{"compound": "In2Al", "space_group": "P21/c", "method": "r2SCAN", "mean atomic volume [Å^3/atom]": 23.3}
{"compound": "BiCsMn4Te3", "space_group": "Amm2, #38", "method": "HSE06", "calculated direct gap E_g^dir [eV]": 1.72, "calculated band gap with SOC [eV]": 1.62}